Q: What does DFT (r2SCAN) give for the (01-11) surface of hexagonal La2O3 [P-3m1]?
A: The ionization potential is 5.01 eV.